Computed values

Calculations on gas-phase negative ion formation via e⁻ + MgI(NH2) → Mg(NH2)⁻ + I with PBE0-D3(BJ)//ωB97X-D3(BJ) (remark: not checked against measurements) yield a thermochemical threshold energy at 0 K of 2.45 eV.

Calculations on the gas-phase dissociative ionization e⁻ + GeH2(SMe2) → GeH2 + Me2S⁺ + 2 e⁻ with CCSD(T)//ωB97X-D3(BJ) (remark: not checked against measurements) yield a thermochemical threshold energy at 0 K of 9.60 eV.

With r²SCAN-D4//ωB97X-D3(BJ), we obtain for the gas-phase dissociative ionization e⁻ + Ta(vinyl)Cl4 → Ta(vinyl)Cl3 + Cl⁺ + 2 e⁻ (remark: not checked against measurements) a thermochemical threshold energy at 0 K of 16.85 eV.

With CCSD(T)//ωB97X-D3(BJ), we obtain for the formation of the GeCl(NH2)2⁺/Cl⁻ ion pair in electron collisions with free GeCl2(NH2)2 molecules (remark: not checked against measurements) a thermochemical threshold energy at 0 K of 7.42 eV.

Calculations on the gas-phase dissociative electron attachment e⁻ + Se(NMe2)(OH) → Se(NMe2)⁻ + OH with B2GP-PLYP-D3(BJ)//ωB97X-D3(BJ) (remark: not checked against measurements) yield a thermochemical threshold energy at 0 K of 1.16 eV.

With r²SCAN-D4//ωB97X-D3(BJ), we obtain for SbOF2⁺ formation from gas-phase SbOF3 (e⁻ + SbOF3 → SbOF2⁺ + F + 2e⁻) (remark: not checked against measurements; a ground state's spin is unsure) a thermochemical threshold energy at 0 K of 14.86 eV.

With CCSD(T)//ωB97X-D3(BJ), we obtain for the gas-phase dissociative ionization e⁻ + Au(PMe3) → Au⁺ + PMe3 + 2 e⁻ (remark: not checked against measurements) a thermochemical threshold energy at 0 K of 10.55 eV.

With PBE0-D3(BJ)//ωB97X-D3(BJ), we obtain for the gas-phase dissociative electron attachment e⁻ + Al(NEtMe2) → Al⁻ + NEtMe2 (remark: not checked against measurements) a thermochemical threshold energy at 0 K of 0.24 eV.